Computed values

crystal  symmetry  case  functional  unpaired electron count at charge +1  unpaired electron count at charge 0  unpaired electron count at charge -1
rhombohedral K3Au3Sb2  R-3m  O-for-Sb substitution (O_Sb)  r2SCAN+rVV10 with HSE06 band edges  0.00  1  0.00
monoclinic Ca2V2O7  C2/m  Mo-for-vanadium substitution (Mo_V)  r2SCAN with HSE06 band edges  0.00  1  2